Relaxed structures from a DFT study of the Zn vacancy at the Se core of the 30° Shockley partial in ZnSe (F-43m)

They can include metastable forms and reference structures, such as a clean host or a free molecule. Learned potentials proposed many of the starting structures, and made any amorphous part.

The defect in the dipole's cell (Se288Zn287, charge +3, net moment 0.8 μB), relaxed in r2SCAN:
575
Lattice="21.4935 -19.6491 0.9503 20.2659 19.6491 -1.1305 0 0 16.0278" pbc="T T T"
Se 11.005 9.382 -0.527
Zn 27.225 10.213 -0.526
Se 27.225 12.649 -0.496
Se 15.693 6.112 -0.369
Zn 24.951 6.956 -0.409
Se 17.982 9.382 -0.371
Se 24.925 9.397 -0.431
Zn 13.331 10.189 -0.431
Zn 20.294 10.199 -0.373
Se 13.353 12.661 -0.428
Se 20.295 12.653 -0.353
Zn 15.683 13.466 -0.359
Zn 22.602 13.472 -0.391
Zn 22.725 3.681 -0.26
Se 22.657 6.125 -0.345
Zn 18.007 6.927 -0.336
Se 22.616 15.924 -0.319
Zn 18.066 16.765 -0.269
Se 20.435 2.851 -0.237
Se 25.241 -0.426 -0.06
Zn 13.891 0.422 -0.073
Zn 20.629 0.409 -0.065
Zn 27.489 0.46 -0.087
Se 18.341 -0.419 -0.043
Se 23.115 -3.683 0.105
Zn 18.484 -2.868 0.103
Zn 25.427 -2.883 0.132
Se 16.191 -3.709 0.179
Se 30.203 -3.625 0.24
Zn 11.653 -3.089 0.249
Se 27.863 -6.949 0.26
Zn 30.184 -6.126 0.334
Se 13.932 -7.001 0.358
Zn 9.299 -6.319 0.498
Se 9.36 -3.896 0.507
Zn 32.555 -2.911 0.581
Se 37.229 -3.717 0.665
Zn 4.644 -2.902 0.739
Se 39.699 -0.422 0.808
Se 4.648 -0.44 0.873
Se 32.774 -0.415 0.863
Zn 37.415 0.42 0.86
Zn 2.407 0.463 0.957
Se 37.585 2.869 1.064
Zn 5.122 3.676 1.185
Zn 33.083 3.791 1.208
Se 33.065 6.209 1.276
Zn 30.742 0.666 1.411
Se 9.959 2.819 1.401
Zn 7.513 6.907 1.399
Se 30.754 3.033 1.458
Se 12.199 6.107 1.543
Zn 28.41 7.016 1.461
Se 28.405 9.446 1.469
Zn 26.065 13.465 1.516
Zn 12.294 3.65 1.603
Se 26.129 6.155 1.592
Zn 14.52 6.927 1.622
Se 14.502 9.387 1.582
Se 21.462 9.392 1.629
Zn 16.823 10.198 1.63
Zn 23.766 10.212 1.58
Se 16.837 12.658 1.646
Se 23.761 12.66 1.6
Se 8.107 -0.635 1.734
Zn 10.314 0.454 1.708
Se 16.956 2.857 1.735
Zn 26.161 3.719 1.669
Se 19.187 6.123 1.674
Zn 21.492 6.943 1.659
Zn 19.154 13.477 1.658
Se 19.198 15.935 1.729
Zn 21.51 16.773 1.703
Se 23.896 2.856 1.754
Zn 19.263 3.675 1.756
Se 28.705 -0.408 1.944
Zn 17.173 0.421 1.94
Zn 24.068 0.413 1.931
Se 14.878 -0.426 1.993
Se 21.785 -0.42 1.956
Se 24.25 -16.759 2.114
Zn 19.64 -15.939 2.137
Se 19.634 -3.682 2.122
Zn 21.939 -2.871 2.102
Se 19.701 -13.489 2.217
Se 26.664 -13.518 2.234
Zn 22.022 -12.67 2.195
Se 22.04 -10.214 2.222
Zn 24.362 -9.409 2.235
Se 24.352 -6.946 2.204
Zn 19.698 -6.135 2.197
Zn 26.673 -6.148 2.247
Se 26.635 -3.674 2.158
Zn 15.029 -2.877 2.163
Zn 28.96 -2.894 2.201
Zn 15.124 -12.652 2.304
Se 29.021 -10.264 2.324
Se 15.106 -10.216 2.348
Zn 17.418 -9.398 2.264
Se 17.387 -6.95 2.253
Se 12.742 -3.735 2.306
Zn 31.338 -9.433 2.411
Se 31.353 -6.95 2.357
Zn 12.757 -6.187 2.354
Zn 8.14 -3.067 2.431
Zn 10.459 -9.42 2.487
Se 10.447 -6.982 2.531
Zn 33.689 -6.174 2.521
Se 33.736 -3.695 2.586
Se 5.815 -3.734 2.699
Zn 36.088 -2.897 2.673
Zn 40.834 0.426 2.838
Zn 5.905 0.455 2.752
Se 36.245 -0.43 2.854
Zn 33.998 0.466 2.889
Se 1.358 -0.418 2.974
Zn 36.48 3.722 3.084
Se 6.347 2.824 3.176
Se 34.156 2.894 3.192
Zn 31.91 7.019 3.297
Zn 8.741 3.577 3.391
Se 8.69 6.058 3.411
Zn 29.554 3.824 3.477
Se 29.59 6.235 3.453
Zn 11.011 6.911 3.53
Se 11.01 9.386 3.478
Zn 27.238 10.255 3.481
Se 27.231 12.699 3.512
Se 15.702 6.127 3.64
Zn 24.958 6.973 3.599
Se 17.993 9.394 3.636
Se 24.939 9.417 3.577
Zn 13.335 10.196 3.578
Zn 20.306 10.213 3.635
Se 13.356 12.667 3.58
Zn 22.626 13.495 3.616
Se 13.465 2.86 3.663
Se 27.332 2.89 3.679
Zn 15.784 3.676 3.727
Zn 22.727 3.687 3.749
Se 22.666 6.134 3.665
Zn 18.018 6.94 3.672
Se 20.316 12.669 3.653
Zn 15.686 13.47 3.651
Se 22.677 15.952 3.68
Zn 18.072 16.763 3.746
Se 11.374 -0.438 3.783
Se 20.436 2.857 3.776
Zn 20.607 0.412 3.942
Zn 27.488 0.464 3.925
Se 18.312 -0.412 3.963
Se 25.24 -0.423 3.956
Zn 13.673 0.431 3.951
Se 20.774 -16.773 4.133
Zn 23.099 -15.939 4.119
Se 23.115 -3.682 4.123
Zn 18.459 -2.86 4.113
Zn 25.427 -2.882 4.142
Se 23.174 -13.487 4.197
Zn 18.565 -12.662 4.232
Zn 25.501 -12.679 4.226
Se 25.532 -10.219 4.242
Zn 20.883 -9.399 4.23
Se 20.858 -6.944 4.208
Zn 23.175 -6.142 4.202
Se 16.156 -3.677 4.185
Se 30.205 -3.623 4.247
Se 16.247 -13.483 4.3
Se 18.566 -10.211 4.267
Zn 27.858 -9.416 4.308
Se 27.865 -6.941 4.262
Zn 16.22 -6.128 4.253
Zn 30.188 -6.123 4.341
Zn 11.519 -2.879 4.251
Zn 13.944 -9.395 4.356
Se 13.914 -6.952 4.36
Se 11.628 -10.199 4.474
Zn 9.26 -6.102 4.516
Se 9.212 -3.632 4.53
Zn 32.558 -2.91 4.588
Se 37.234 -3.715 4.674
Zn 4.723 -2.869 4.741
Se 4.914 -0.41 4.825
Se 39.701 -0.426 4.835
Se 32.774 -0.413 4.869
Zn 2.596 0.423 4.938
Zn 37.417 0.418 4.876
Se 37.593 2.866 5.072
Zn 5.129 3.681 5.167
Zn 33.086 3.802 5.216
Se 33.068 6.222 5.284
Zn 30.746 0.674 5.417
Zn 7.512 6.936 5.38
Se 9.931 2.836 5.46
Se 30.758 3.04 5.465
Zn 28.41 7.032 5.466
Se 28.405 9.464 5.473
Zn 26.077 13.506 5.532
Zn 12.253 3.673 5.63
Se 12.199 6.127 5.559
Se 26.13 6.162 5.599
Zn 14.524 6.935 5.632
Se 14.508 9.396 5.59
Se 21.468 9.4 5.637
Zn 16.829 10.205 5.637
Zn 23.772 10.228 5.587
Se 23.774 12.678 5.611
Zn 26.157 3.724 5.676
Se 19.188 6.128 5.684
Zn 21.493 6.949 5.667
Se 16.848 12.666 5.652
Zn 19.168 13.486 5.664
Se 19.23 15.945 5.733
Zn 21.551 16.785 5.705
Zn 10.261 0.415 5.797
Se 16.954 2.862 5.756
Se 23.892 2.857 5.764
Zn 19.26 3.678 5.768
Se 28.711 -0.404 5.95
Zn 17.119 0.416 5.938
Zn 24.048 0.413 5.939
Se 14.816 -0.397 5.982
Se 21.759 -0.417 5.968
Se 24.28 -16.775 6.099
Zn 19.648 -15.944 6.15
Se 19.61 -3.673 6.134
Zn 21.921 -2.869 6.11
Se 19.709 -13.494 6.224
Se 26.671 -13.509 6.219
Zn 22.029 -12.671 6.208
Se 22.048 -10.217 6.229
Zn 24.369 -9.411 6.245
Se 24.359 -6.948 6.21
Zn 19.686 -6.126 6.207
Se 26.641 -3.674 6.164
Zn 28.964 -2.891 6.207
Zn 14.962 -2.844 6.164
Zn 15.121 -12.622 6.313
Se 29.022 -10.243 6.32
Zn 17.412 -9.378 6.273
Se 17.37 -6.928 6.264
Zn 12.733 -6.116 6.35
Zn 26.678 -6.148 6.254
Se 12.664 -3.67 6.276
Se 15.094 -10.18 6.36
Zn 31.344 -9.43 6.418
Se 31.357 -6.947 6.364
Zn 10.448 -9.369 6.473
Se 10.423 -6.925 6.498
Zn 33.692 -6.172 6.53
Se 33.738 -3.693 6.594
Zn 8.115 -2.833 6.636
Se 5.831 -3.695 6.734
Zn 36.091 -2.898 6.682
Se 8.207 -0.408 6.845
Zn 40.906 0.418 6.829
Se 36.244 -0.431 6.864
Zn 5.968 0.485 6.893
Zn 33.997 0.465 6.894
Se 1.453 -0.406 6.954
Zn 36.485 3.718 7.086
Se 6.283 2.906 7.19
Se 34.16 2.892 7.194
Zn 31.908 7.047 7.297
Zn 8.657 3.682 7.385
Se 8.67 6.138 7.405
Zn 29.556 3.833 7.481
Se 29.592 6.246 7.456
Se 11.013 9.394 7.49
Zn 27.23 10.254 7.489
Se 27.227 12.693 7.522
Zn 11.009 6.919 7.552
Zn 24.952 6.971 7.606
Se 17.992 9.394 7.644
Se 24.933 9.415 7.585
Zn 13.338 10.197 7.588
Zn 20.305 10.214 7.642
Se 13.361 12.668 7.588
Zn 22.629 13.501 7.627
Se 13.451 2.863 7.671
Se 27.335 2.894 7.682
Zn 15.763 3.683 7.739
Se 15.695 6.131 7.652
Se 22.659 6.129 7.673
Zn 18.012 6.939 7.68
Se 20.319 12.67 7.662
Zn 15.691 13.471 7.657
Se 22.683 15.955 7.698
Zn 18.085 16.766 7.745
Se 20.422 2.851 7.789
Zn 22.716 3.681 7.759
Se 11.446 -0.417 7.882
Zn 27.49 0.467 7.925
Se 18.245 -0.404 7.985
Se 25.245 -0.425 7.951
Zn 13.699 0.44 8.017
Zn 20.557 0.404 7.951
Se 20.799 -16.778 8.136
Zn 23.129 -15.953 8.119
Se 23.118 -3.686 8.118
Zn 18.414 -2.852 8.12
Zn 25.429 -2.883 8.145
Se 23.188 -13.497 8.201
Zn 18.571 -12.665 8.235
Zn 25.518 -12.692 8.232
Zn 20.889 -9.403 8.232
Se 20.864 -6.948 8.203
Zn 23.18 -6.145 8.205
Se 16.097 -3.647 8.195
Se 16.253 -13.487 8.292
Se 18.573 -10.215 8.26
Se 25.538 -10.227 8.251
Zn 27.862 -9.42 8.317
Se 27.867 -6.942 8.271
Zn 16.19 -6.1 8.26
Zn 30.188 -6.123 8.347
Se 30.205 -3.623 8.254
Zn 11.51 -2.829 8.296
Zn 13.924 -9.338 8.364
Se 13.869 -6.883 8.378
Se 11.616 -10.166 8.465
Zn 9.268 -6.151 8.533
Se 9.255 -3.717 8.588
Zn 32.557 -2.909 8.594
Se 37.244 -3.713 8.679
Zn 4.725 -2.841 8.767
Se 39.725 -0.422 8.819
Se 4.903 -0.392 8.922
Se 32.771 -0.413 8.873
Zn 37.436 0.419 8.872
Zn 2.605 0.428 8.989
Zn 9.381 0.354 8.996
Se 37.6 2.867 9.074
Zn 5.125 3.688 9.217
Zn 33.085 3.796 9.214
Se 33.067 6.215 9.274
Zn 30.741 0.671 9.418
Se 9.789 2.804 9.381
Zn 7.511 6.938 9.413
Se 30.756 3.037 9.466
Zn 28.411 7.03 9.472
Se 28.407 9.462 9.478
Zn 26.078 13.508 9.541
Zn 12.146 3.566 9.614
Se 12.163 6.056 9.57
Se 26.131 6.161 9.603
Zn 14.483 6.896 9.644
Se 14.494 9.366 9.599
Se 21.462 9.393 9.644
Zn 16.814 10.187 9.645
Zn 23.766 10.225 9.595
Se 23.774 12.675 9.621
Zn 26.16 3.723 9.68
Se 19.176 6.115 9.691
Zn 21.482 6.942 9.674
Se 16.84 12.651 9.66
Zn 19.159 13.477 9.67
Se 19.219 15.937 9.741
Zn 21.538 16.777 9.713
Se 16.923 2.847 9.767
Se 23.895 2.855 9.766
Zn 19.237 3.663 9.78
Se 21.776 -0.424 9.945
Zn 24.06 0.411 9.933
Se 28.707 -0.407 9.954
Zn 17.041 0.402 9.986
Se 24.275 -16.769 10.123
Zn 19.659 -15.947 10.149
Se 19.619 -3.684 10.109
Zn 21.926 -2.875 10.104
Se 14.707 -0.383 10.121
Se 19.713 -13.496 10.227
Se 26.67 -13.501 10.247
Zn 22.037 -12.678 10.21
Se 22.049 -10.221 10.234
Se 24.358 -6.952 10.216
Se 17.379 -6.944 10.237
Zn 19.691 -6.135 10.198
Se 26.639 -3.677 10.17
Zn 28.962 -2.893 10.214
Zn 14.924 -2.826 10.2
Zn 15.124 -12.641 10.301
Se 15.103 -10.203 10.325
Se 29.02 -10.238 10.338
Zn 17.418 -9.391 10.263
Zn 24.371 -9.416 10.251
Zn 26.677 -6.151 10.262
Zn 31.342 -9.425 10.426
Se 31.356 -6.943 10.371
Zn 12.7 -6.032 10.393
Se 12.592 -3.558 10.406
Zn 10.454 -9.375 10.489
Se 10.424 -6.933 10.532
Zn 33.692 -6.171 10.535
Se 33.738 -3.693 10.599
Zn 8.146 -2.812 10.612
Se 5.855 -3.697 10.746
Zn 36.091 -2.897 10.683
Zn 40.885 0.42 10.837
Se 36.244 -0.429 10.856
Zn 6.187 0.388 10.931
Zn 33.996 0.467 10.894
Se 8.451 -0.467 11.027
Se 1.421 -0.414 10.966
Zn 36.483 3.719 11.087
Se 6.299 2.852 11.209
Se 34.157 2.894 11.197
Zn 31.91 7.005 11.296
Zn 8.675 3.597 11.435
Se 8.671 6.092 11.419
Zn 29.554 3.818 11.486
Se 29.588 6.229 11.459
Zn 10.992 6.908 11.549
Se 11.007 9.386 11.492
Zn 27.231 10.239 11.494
Se 27.223 12.679 11.532
Zn 24.952 6.965 11.61
Se 17.977 9.37 11.65
Se 24.931 9.408 11.589
Zn 13.332 10.19 11.591
Zn 20.289 10.199 11.647
Se 13.355 12.661 11.593
Zn 22.617 13.49 11.631
Se 13.351 2.768 11.69
Se 27.332 2.886 11.688
Zn 15.683 3.613 11.741
Se 15.665 6.078 11.656
Se 22.659 6.128 11.677
Zn 17.983 6.91 11.684
Se 20.307 12.657 11.668
Zn 15.683 13.465 11.661
Se 22.67 15.945 11.705
Zn 18.067 16.762 11.747
Se 20.434 2.849 11.787
Zn 22.724 3.682 11.761
Se 18.328 -0.427 11.936
Zn 20.616 0.405 11.932
Zn 27.487 0.46 11.932
Se 25.24 -0.428 11.956
Se 20.789 -16.777 12.148
Zn 23.119 -15.95 12.132
Se 23.115 -3.687 12.121
Zn 18.455 -2.874 12.108
Se 23.184 -13.495 12.213
Zn 18.568 -12.666 12.235
Zn 20.885 -9.404 12.235
Se 20.859 -6.949 12.206
Zn 16.221 -6.147 12.246
Zn 23.176 -6.147 12.21
Se 16.157 -3.7 12.151
Zn 25.426 -2.885 12.151
Zn 13.514 0.36 12.242
Se 16.247 -13.485 12.295
Zn 25.514 -12.687 12.252
Se 18.566 -10.216 12.263
Se 25.534 -10.223 12.264
Zn 13.944 -9.415 12.335
Zn 27.861 -9.421 12.334
Se 13.916 -6.975 12.311
Se 27.865 -6.943 12.282
Se 30.205 -3.623 12.261
Zn 30.187 -6.123 12.356
Se 11.628 -10.216 12.457
Zn 9.261 -6.153 12.559
Se 9.225 -3.715 12.647
Zn 32.557 -2.909 12.6
Zn 11.509 -2.85 12.558
Se 37.23 -3.718 12.684
Zn 4.718 -2.869 12.764
Se 39.692 -0.425 12.815
Se 4.895 -0.416 12.898
Se 32.775 -0.414 12.879
Zn 37.411 0.421 12.874
Zn 2.594 0.425 12.975
Se 37.589 2.869 13.082
Zn 5.126 3.664 13.209
Zn 33.084 3.791 13.224
Se 11.28 -0.461 13.32
Se 33.064 6.21 13.289
Zn 30.743 0.666 13.425
Se 9.828 2.753 13.411
Zn 7.519 6.909 13.42
Se 30.755 3.033 13.475
Zn 28.405 7.003 13.478
Se 28.397 9.43 13.483
Zn 26.058 13.46 13.548
Zn 12.081 3.625 13.609
Se 12.176 6.095 13.571
Se 26.123 6.148 13.61
Zn 14.497 6.907 13.645
Se 14.496 9.373 13.602
Se 21.455 9.387 13.648
Zn 16.815 10.188 13.649
Zn 23.759 10.207 13.599
Se 23.754 12.653 13.627
Zn 26.158 3.712 13.688
Se 19.178 6.12 13.692
Zn 21.484 6.938 13.677
Se 16.834 12.65 13.664
Zn 19.151 13.474 13.674
Se 19.198 15.933 13.744
Zn 21.511 16.775 13.709
Se 16.949 2.848 13.751
Se 23.893 2.851 13.773
Zn 19.254 3.674 13.774
Zn 17.247 0.423 13.941
Zn 24.062 0.407 13.944
Se 14.998 -0.478 14.006
Se 21.777 -0.423 13.961
Se 28.706 -0.408 13.961
Se 24.269 -16.776 14.134
Se 19.626 -3.686 14.123
Zn 21.933 -2.874 14.112
Zn 19.646 -15.942 14.156
Se 19.704 -13.491 14.234
Zn 22.026 -12.672 14.215
Se 22.042 -10.216 14.241
Se 24.353 -6.949 14.224
Zn 19.693 -6.138 14.209
Se 26.637 -3.676 14.177
Zn 15.06 -2.923 14.188
Zn 28.96 -2.895 14.221
Se 26.671 -13.521 14.254
Zn 15.122 -12.646 14.312
Se 29.02 -10.26 14.347
Se 15.097 -10.209 14.343
Zn 17.414 -9.4 14.274
Zn 24.365 -9.412 14.261
Se 17.38 -6.951 14.253
Zn 26.674 -6.15 14.271
Se 12.816 -3.878 14.319
Zn 31.338 -9.435 14.432
Se 31.353 -6.95 14.378
Zn 12.78 -6.304 14.361
Zn 10.456 -9.465 14.479
Se 10.454 -7.037 14.497
Zn 33.688 -6.175 14.542
Se 33.734 -3.696 14.607
Zn 8.091 -2.96 14.696
Zn 36.086 -2.898 14.692
Se 5.791 -3.747 14.767
Zn 40.84 0.425 14.826
Se 1.366 -0.413 14.94
Se 36.242 -0.43 14.869
Zn 33.994 0.464 14.906
Zn 5.888 0.395 14.981
Zn 36.478 3.719 15.098
Se 6.275 2.827 15.226
Se 34.154 2.891 15.209
Zn 8.668 3.575 15.327
Zn 31.908 7.007 15.316
Se 8.124 -0.547 15.355
Se 8.672 6.062 15.444
Zn 29.555 3.816 15.496
Se 29.587 6.227 15.471
Zn 10.992 6.905 15.55
Se 13.446 2.817 15.643
Se 11.674 -0.645 15.749
Se 27.332 2.885 15.697
Zn 15.754 3.66 15.734
Zn 23.106 -15.942 16.132
Se 20.776 -16.774 16.154
Se 23.176 -13.489 16.217
Zn 18.563 -12.665 16.246
Zn 25.51 -12.693 16.25
Zn 20.881 -9.402 16.245
Se 20.857 -6.947 16.219
Zn 23.174 -6.142 16.219
Se 16.244 -13.487 16.308
Se 18.563 -10.215 16.277
Se 25.532 -10.228 16.269
Zn 27.86 -9.428 16.338
Zn 16.233 -6.158 16.272
Zn 13.948 -9.438 16.376
Se 11.622 -10.212 16.488
